Computed values

Compound & Space group & Case & Functional & Remark & Result \\
\hline
monoclinic HfO$_2$ & - & Nb substituting for Hf (Nb$_\text{Hf}$), charge 0, spin 1/2, about C1 symmetry, nucleus: O with 1 Nb at 2.00 Å and 2 Hf at 2.07 to 2.13 Å, 2.0 Å from the atom with the most spin & DD-PBE0 on HSE06 geometries & - & Fermi contact hyperfine coupling a$_{iso}$ of ¹⁷O 4.05 MHz; ¹⁷O anisotropic HFCC A$_{aniso}$ (A∥ = A$_{iso}$ + 2A_aniso) -3.66 MHz; Voronoi atomic spin population ρ 0.027 electrons \\
monoclinic ZrO2 & P21/c & Sc on Zr's site next to Ti on Zr's site, charge 0, spin 1/2, about C1 symmetry, nucleus: O with 2 Zr at 2.18 to 2.26 Å and 1 Sc at 2.19 Å, with the most spin & DD-PBE0 on HSE06 geometries & a lower, rearranged state exists & Fermi contact hyperfine coupling a$_{iso}$ of ¹⁷O -40.4 MHz; ¹⁷O anisotropic HFCC A$_{aniso}$ (A∥ = A$_{iso}$ + 2A_aniso) -118 MHz; eQV_zz/h at the ¹⁷O nucleus -13.8 MHz; Voronoi atomic spin population ρ 0.792 electrons \\